Simulation summary

r2SCAN molecular dynamics gives one impact of a neutral 25 eV H atom on bare TiN(100) (incident along the normal, aimed at a point 0.1 Å from the highest Ti atom, on a line that passes 0.10 Å from Ti 0.2 Å below the top and 0.10 Å from N 2.2 Å below the top, slab at 0 K) (remark: not checked against measurements; the pseudopotentials make the closest collision's repulsion too high; one trajectory, not a mean; leaves out the loss to the electrons, which may be larger) a kinetic energy E<sub>k</sub> of H after scattering from the surface of 23.46 eV, a reflected H energy as a percentage of its incident energy of 93.8 %, an exit angle of the scattered H from the surface normal of 21 degrees and a H scattering angle on reflection (0 = undeflected) of 159 degrees.